Sr3BAsO3 (P63/mmc) by DFT (PBE) => conduction-band effective mass 0.26 mₑ
Al4P3Sb (Cm) by r2SCAN meta-GGA (remark: doubtful) => conduction-band effective mass 0.33 mₑ
high-temperature clinoenstatite (MgSiO3) (C2/c), (010) biaxial strain, ε = +1% by r2SCAN meta-GGA => conduction-band effective mass 0.41 mₑ
Bi2InSbSe6, atomically thin sheet by DFT (PBEsol) => conduction-band effective mass 0.16 mₑ
MgGe2TeO6 (Fm-3m) by DFT (PBEsol) => conduction-band effective mass 0.32 mₑ
Sc2BiAlO6 (R3) by DFT (PBEsol) => conduction-band effective mass 0.87 mₑ
MgCdZn2O4 (Amm2), +1.6% uniaxial strain along [010] by DFT (PBEsol) => conduction-band effective mass 0.17 mₑ
SnGeSe2 (Pmn21), (010) plane strained biaxially by +1.6%, remaining dimensions unchanged by WC => conduction-band effective mass 0.28 mₑ
WMoS2Se2 (Pm), (001) biaxial strain, ε = -3% by r2SCAN+D3(BJ) (remark: doubtful) => conduction-band effective mass 0.49 mₑ
BaSrTi2O6 (P4mm), (001) biaxial strain, ε = +3% by DFT (PBEsol) => conduction-band effective mass 0.60 mₑ
Y2ScInN4 (R-3m) by DFT (PBE) => conduction-band effective mass 0.41 mₑ
Al3GaN4 (P3m1), pressurized to 4.5 GPa by DFT (PBE) => conduction-band effective mass 0.29 mₑ
Sb4S3Se3 (Pm), (001) biaxial strain, ε = -1.2% by PBE+D3(BJ) (remark: doubtful) => conduction-band effective mass 0.49 mₑ
Ge2SiN4 (Cc) by DFT-LDA => conduction-band effective mass 0.32 mₑ
CO2 (I-4m2) by PBEsol+D3(BJ) (remark: doubtful) => conduction-band effective mass 1.33 mₑ
Sn5ZnO6 (P4mm) by r2SCAN+D3(BJ) => conduction-band effective mass 0.38 mₑ
cubic Ca3PCl3 by DFT (PBE) => conduction-band effective mass 0.47 mₑ
In4SeS3 (P1), (001) plane strained biaxially by +1.5%, remaining dimensions unchanged by PBE+D3(BJ) => conduction-band effective mass 0.26 mₑ
MoSe2, atomically thin sheet by DFT (PBE) => conduction-band effective mass 0.53 mₑ
WSe2, atomically thin sheet by DFT (PBEsol) (remark: doubtful) => conduction-band effective mass 0.58 mₑ
Al2GaAs3 (I-4m2), +3% biaxial strain in the (110) plane by DFT (PBE) => conduction-band effective mass 0.06 mₑ
MgCdZn2S4 (P3m1), under uniaxial strain of -3% in the [0001] direction by DFT (PBEsol) => conduction-band effective mass 0.16 mₑ
3C-SiC (F-43m) by DFT (PBEsol) => conduction-band effective mass 0.29 mₑ [measured: electron mass 0.31 m_e (zincblende)]
ScAlN2 (R-3m), under uniaxial strain of +1% in the [11-20] direction by optB88-vdW (remark: doubtful) => conduction-band effective mass 0.39 mₑ